DFT results

Compound, Symmetry, Case, Functional, Remark, WF [eV]
Fe5Pt4Pd (110) surface, P4/mmm, 7.6 Å thick, HSE06, -, 4.62
Co2PtNi3 (010) surface, Amm2, 3.9 Å thick, HSEsol, "doubtful: the run may have ended in a false, metastable or unconverged electronic or spin state", 4.54
ScCu4P2, -, "(11-20)-oriented slab, around 8 Å in thickness, indices relative to the ordered structure's axes, outermost Cu exchanged for Au", PBEsol, -, 5.13
Ti3IrO, Cmcm, "(110) surface, 5.7 Å film", HSE12s, "doubtful: the cells may differ in a second way, such as a distortion that only some of them made, so their differences needn't come from the stated change", 2.85